First-principles data

* Ti₃Pd₅/ZnO(101̄0) Schottky junction: DFT-r2SCAN interface energy -1.92 J/m2
* GdSi/InAlAs₂(110) Schottky junction: DFT-r2SCAN interface energy 0.06 J/m2
* LiB₃O₅(100)/triclinic HfZrO₄(001) [baddeleyite (001)]: r2SCAN+rVV10 ideal work of separation (W_sep) 1.11 J/m2, shortest film–substrate distance 1.46 Å, interfacial dipole 0.21 eV
* Cu₂ZnSnSe₄(100)/Ba₄As₂O(001): r2SCAN+rVV10 with HSE06 band edges valence band lineup (Cu₂ZnSnSe₄ measured from Ba₄As₂O) -0.61 eV, conduction band lineup (Cu₂ZnSnSe₄ measured from Ba₄As₂O) -0.98 eV
* interface between Pd(111) and SrO(001) (rock salt type): r2SCAN+rVV10 (remark: this method failed a lab check: a work of adhesion's change between two substrates) separation work 1.13 J/m2, work of adhesion (capped at twice the metal surface energy) 1.13 J/m2, angle of contact 114 °
* TaNi₂(001) contact on Ba₃Nb₂O₈(0001): r2SCAN+rVV10 with HSE06 band edges (remark: this method failed a lab check: a barrier's change between two metals on one substrate) n-type Schottky barrier 1.80 eV, p-type Schottky barrier 4.39 eV
* Cr3La on amorphous Al2O3: DFT-r2SCAN (remark: a learned potential made the glass) Φ_m of the separated electrode 2.637 eV, unrelaxed work of separation 2.039 J/m2
* monolayer InSe on ZrSiSe: r2SCAN+rVV10 with HSE06 band edges (remark: this method failed a lab check: a barrier's change between two contacts, against spectra) n-type Schottky barrier 0.812 eV, p-type Schottky barrier 1.60 eV
* YAs/ZnO(101̄0) Schottky junction: DFT-r2SCAN interface energy -0.46 J/m2
* CdZnTe₂(001) [zincblende (100)]/PtGeSe(010): r2SCAN+rVV10 ideal work of separation (W_sep) 0.74 J/m2, shortest film–substrate distance 2.56 Å, interfacial dipole -0.67 eV
* Dy₂O₃(110)/Mg₂Si(110): r2SCAN+rVV10 with HSE06 band edges (remark: 4f levels left out) valence band lineup (Dy₂O₃ measured from Mg₂Si) -3.89 eV, conduction band lineup (Dy₂O₃ measured from Mg₂Si) 1.06 eV
* hexagonal YSi₂(101̄0)/Cs₂HgO₂(001): r2SCAN+rVV10 (remark: this method failed a lab check: work of separation) ideal work of separation (W_sep) 0.26 J/m2
* AgAlS₂(101)/cubic SrZrO₃(100): r2SCAN+rVV10 with HSE06 band edges valence band lineup (AgAlS₂ measured from SrZrO₃) 1.35 eV, conduction band lineup (AgAlS₂ measured from SrZrO₃) -0.30 eV
* junction between In₀.₅₆₂₅Ga₀.₄₃₇₅As₀.₇₅P₀.₂₅ and Ga₀.₆₈₇₅In₀.₃₁₂₅As, (001) orientation, at the in-plane lattice constant of GaP₀.₄₃₇₅Sb₀.₅₆₂₅: HSE06 + SOC conduction band lineup (Ga0.6875In0.3125As measured from In0.5625Ga0.4375As0.75P0.25) -0.067 eV, valence band lineup (In0.5625Ga0.4375As0.75P0.25 measured from Ga0.6875In0.3125As) -0.085 eV, calculated E_g(In₀.₅₆₂₅Ga₀.₄₃₇₅As₀.₇₅P₀.₂₅) 0.889 eV, calculated E_g(Ga0.6875In0.3125As) 0.736 eV
* NiSi(001)/Ca₄Bi₂O(001): r2SCAN+rVV10 shortest film–substrate distance 2.72 Å, interfacial dipole 1.30 eV
* NbAs₂(001)/cubic La(111): r2SCAN+rVV10 ideal work of separation (W_sep) 3.69 J/m2, shortest film–substrate distance 2.72 Å, contact potential 1.96 eV
* crystalline Nb₃WC₄ gate on a-HfO₂, with 4.5 O/nm² at the interface: r2SCAN with HSE06 band edges (remark: a learned potential made the glass; doubtful) p-type Schottky barrier 3.891 eV
* Ta₃Mg gate on a-ZrO₂: r2SCAN with HSE06 band edges (remark: a learned potential made the glass; doubtful) p-type Schottky barrier 4.354 eV
* HfPd₃/SiGe(110) Schottky junction: DFT-r2SCAN interface energy 0.99 J/m2
* BaS(100)/tetragonal BaTiO₃(100): r2SCAN+rVV10 with HSE06 band edges valence band lineup (BaS measured from BaTiO₃) 1.49 eV, conduction band lineup (BaS measured from BaTiO₃) 1.27 eV
* In(101)/Te(101̄0): r2SCAN+rVV10 (remark: this method failed a lab check: work of separation) ideal work of separation (W_sep) 0.65 J/m2
* PdGe/AlGaN₂(0001̄) Schottky junction: DFT-r2SCAN interface energy 1.98 J/m2
* Pm-3n W(110) on P-31m SrSb2O6(10-11): r2SCAN+rVV10 (remark: this method failed a lab check: work of separation) ideal work of separation (W_sep) 3.89 J/m2
* Ti(101̄1)/single-layer ZrS₃ junction: r2SCAN+rVV10 with HSE06 band edges (remark: the sheet didn't stay whole; this method failed a lab check: a barrier's change between two contacts, against spectra) n-type Schottky barrier 0.008 eV, p-type Schottky barrier 2.015 eV
* Ti₅Se₄(100)/ScF₃(110): r2SCAN+rVV10 shortest film–substrate distance 2.01 Å, interfacial dipole -1.69 eV
* interface between Zr(0001) and ZrO2-terminated BaZrO₃(001) (cubic perovskite type): r2SCAN+rVV10 interlayer distance at the interface 2.02 Å
* VIr₃/Si(111) Schottky junction: r2SCAN with HSE06 band edges (remark: this method failed its lab check) n-type Schottky barrier 0.67 eV, p-type Schottky barrier 0.45 eV
* interface between Ti(0001) and ZnF₂(100) (rutile type): r2SCAN+rVV10 (remark: the interface didn't stay intact; this method failed its lab check) separation work 3.27 J/m2, work of adhesion (capped at twice the metal surface energy) 3.27 J/m2, angle of contact 69 °
* Hf₃AlN(001)/ZrTe₃(001): r2SCAN+rVV10 ideal work of separation (W_sep) 2.31 J/m2, shortest film–substrate distance 2.80 Å, contact potential -1.26 eV
* MgSiAs₂(001)/cubic CdS(100), lattice match 2: r2SCAN+rVV10 with dielectric-dependent hybrid r2SCAN band edges (remark: not checked against measurements) valence band lineup (MgSiAs₂ measured from CdS) 1.10 eV, conduction band lineup (MgSiAs₂ measured from CdS) 0.47 eV
* Ga(010) on ZrO2(210) (polar orthorhombic hafnia structure): r2SCAN+rVV10 (remark: this method failed a lab check: a work of adhesion's change between two substrates) separation work 0.90 J/m2, work of adhesion (capped at twice the metal surface energy) 0.90 J/m2, angle of contact 109 °
* a-Ga₀.₉La₀.₁O₁.₅ on top of 4H-SiC: r2SCAN with hybrid band edges (remark: a learned potential made the glass) valence-edge offset (hole barrier) 2.597 eV